DFT results

At the r²SCAN level, ZrNb₂Al (space group P4/mmm, No. 123) (remark: doubtful) shows a mean carrier speed at the Fermi energy of 3.546 10⁵ m/s.
According to LDA (VWN), Ta2WTi (space group Fm-3m) (on the lattice of Ta2WRu) (remark: doubtful) has a mean carrier speed at the Fermi energy of 4.910 10⁵ m/s.
At the HSE06 level, TiTaMoRh (space group F-43m, No. 216) shows a mean carrier speed at the Fermi energy of 3.503 10⁵ m/s.
According to HSE06, TiCuZnCd (space group Pmmm) (remark: doubtful) has a mean carrier speed at the Fermi energy of 5.025 10⁵ m/s.